formula  system  method  remark  result
AlN(0001) with a 3:4 ratio of adsorbed F to top-layer Al  C atom (bonded to O, and to Al of the surface) of intact adsorbed CO, adsorbate coverage of 1.00 per nm²  HSE06 ΔSCF on r2SCAN+rVV10 geometries  not checked against measurements; the slab has an unscreened polarization field; a bond of the surface opens; less sure, as electrons probably drifted into a level that the hole pulls down  C 1s BE shift (reference: C attached to O in CO vapor) -0.63 eV
hydroxylated monoclinic ZrO2(-111), with 4.5 bridging OH per nm²  C atom (bonded to H, 2 C and Ru, and to Zr of the surface) of intact adsorbed Ru(EtCp)2, coverage 0.75 per nm²  PBEsol ΔSCF on r2SCAN+rVV10 geometries  not checked against measurements  core-level C 1s binding-energy shift (relative to C bonded to H, 2 C and Ru in gaseous Ru(EtCp)2, 1.43, 1.43 and 2.18 Å from its heavy neighbours) -0.73 eV
H:Si$_{0.5}$Ge$_{0.5}$(100)-(2×1) with both atoms of every dimer singly H-terminated  C atom (in C4H9O; bonded to O and 3 C) of reacted tBuOH (split into C4H9O (on Si) and H (on Ge)), adsorbate coverage of 0.82 per nm²  r2SCAN ΔSCF on r2SCAN+rVV10 geometries  not checked against measurements; one random arrangement of the alloy; other products may be lower  core-level C 1s binding-energy shift (relative to C bonded to O and 3 C in gaseous tBuOH) -0.86 eV; initial-state part of the C 1s shift (relative to C bonded to O and 3 C in gaseous tBuOH) 0.71 eV; final-state (screening) part of the C 1s shift (relative to C bonded to O and 3 C in gaseous tBuOH) -1.57 eV
low-cristobalite SiO$_{2}$ (101) facet terminated by single silanols at 4.9/nm²  C atom (in C5H15N2O3Sn; bonded to 3 H and O) of the adsorbed product of the step O-SnMe(NMe2)2* + O3 → O-Sn(NMe2)2(OOOMe)* (earlier: SnMe(NMe2)3 binds at O-H and loses NMe2 as HNMe2), adsorbate coverage of 0.61 per nm²  r2SCAN ΔSCF on r2SCAN+rVV10 geometries  not checked against measurements; the product may have lower forms  core-level C 1s binding-energy shift (relative to C bonded to 3 H and Sn in gaseous SnMe(NMe2)3) 2.03 eV; initial-state part of the C 1s shift (relative to C bonded to 3 H and Sn in gaseous SnMe(NMe2)3) 1.87 eV; final-state (screening) part of the C 1s shift (relative to C bonded to 3 H and Sn in gaseous SnMe(NMe2)3) 0.16 eV